First-principles data

r²SCAN run on a-InGaZnO₄ obtained at a quenching rate of 270 K ps⁻¹, O atom (bonded to 2 In and 2 Zn; 2.57 Å from the defect) at interstitial H (charge -1; as H on metal; nearest metals Zn at 1.7 Å, In at 1.8 Å, Ga at 2.5 Å, Zn at 3.3 Å and Zn at 3.3 Å) (remark: such values missed their lab check; a learned potential made the glass; usually not the lowest form at this charge) finished: ¹⁷O C_Q = -1.34 MHz, electric-field-gradient (EFG) asymmetry η = 0.89